At the PBEsol level, TiHfCAs in P-6m2 shows a lowest optical phonon at the zone centre (negative if imaginary) of 85.91 cm⁻¹, a resistivity from phonons at 300 K (in the basal plane) of 47.77 μΩ cm, a resistivity from phonons at 300 K (along c) of 43.72 μΩ cm, an electron-phonon coupling constant λ of 0.805 and an electrons' mean free path at 300 K of 3.039 nm.
At the HSE03 level, MgAgGaTe$_{3}$ in Cm shows a calculated band gap of 0.8 eV.
At the LMBJ level, MgAl2O4 spinel in Fd-3m shows a calculated band gap of 7.7 eV.
According to HSE06, Cs$_{2}$MgPbSe$_{4}$ in I$\bar{4}$2m has a density of 4.888 g/cm³, a mean distance to the nearest neighbour of 2.874 Å, a lattice constant a of 8.780 Å, a lattice constant c of 7.169 Å and a mean distance from the Se site to its 2 nearest neighbours of 2.642 Å.